Calculated properties

crystal & symmetry & system & theory & principal component of A(¹⁴N) with the smallest absolute value [MHz] & principal component of A(¹⁴N) with the second-largest magnitude [MHz] & principal ¹⁴N hyperfine coupling constant of largest magnitude [MHz] & core-polarization correction to the ¹⁴N Fermi-contact hyperfine coupling [MHz] \\
\hline
beta-Si3N4 & P63/m & Y on Si's site, charge 0, spin 1/2, about Cs symmetry, nucleus: N with 3 Si at 1.75 to 1.78 Å, 2.84 Å from the atom with the most spin, mean of 2 alike & HSE06 hybrid DFT & 2.07 & 2.08 & 18.1 & -5.20 \\